Calculated properties

| crystal | symmetry | system | method | remark | surface formation energy [J m⁻²] |
|---|---|---|---|---|---|
| PdAuBi4 | P21/c | (010) surface, 3.4 Å film | PET-OMat-S (machine-learned potential) | - | 0.42 |
| BiSn₂Sr₂ | Cmmm, no. 65 | (110) slab, 8.7-Å-thick slab | PBEsol | - | 0.61 |
| double perovskite TaAlCa₂O₆ | - | (010) slab, 10.8-Å-thick slab | HSE06 | - | 1.50 |
| Al₃ZnMg₃Ge₂ | P-62m, no. 189 | (10-10) slab, 11.7-Å-thick slab | vdW-DF-cx | doubtful: it includes the strain energy of another functional's geometry | 0.94 |
| AlZr₂C | R-3m, no. 166 | (11-20) slab, 8.2-Å-thick slab | HSEsol | doubtful: it includes the strain energy of another functional's geometry | 2.44 |
| Ag₂CaS₂ | P-3m1, no. 164 | (11-20) slab, 4.1-Å-thick slab | PET-OMat-S (machine-learned potential) | - | 0.46 |
| VZr₂Si₂ | P4/mbm, no. 127 | (100) slab, 9.9-Å-thick slab | r²SCAN | - | 2.22 |
| PdSr₂Ba₆ | Fm-3m, no. 225 | (111) slab, 7.2-Å-thick slab | HSE06 | doubtful: it includes the strain energy of another functional's geometry | 0.25 |
| ZrCrCN | R3m, no. 160 | (11-20) slab, 6.3-Å-thick slab | HSE06 | not the ground state; doubtful: it includes the strain energy of another functional's geometry | 3.55 |
| ordered Ta₀.₅Nb₁.₅C | Pmn2₁, no. 31 | (010) slab, 10.9-Å-thick slab | HSE06 | doubtful: it includes the strain energy of another functional's geometry | 3.53 |
| ZnRhSc₂ | Fm-3m, no. 225 | (110) slab, 11.5-Å-thick slab | r²SCAN | - | 1.40 |
| ordered Ta₂W₂.₅Mo₀.₅ | P4/mmm, no. 123 | (110) slab, 4.5-Å-thick slab | EAM (force field) | - | 2.21 |
| PtWNb₆ | I4/mmm, no. 139 | (100) slab, 11.4-Å-thick slab | PBEsol | - | 2.53 |
| Rb3LaCl6 | C2/m | (010) surface, 12.0 Å film | r²SCAN | - | 0.16 |
| Nb₂TiZr₂N₅ | I4mm, no. 107 | (110) slab, 8.8-Å-thick slab | SevenNet-0 (machine-learned potential) | - | 0.94 |
| Ga₂Ca₃Ge₂ | Immm, no. 71 | (010) slab, 8.9-Å-thick slab | r²SCAN | - | 1.05 |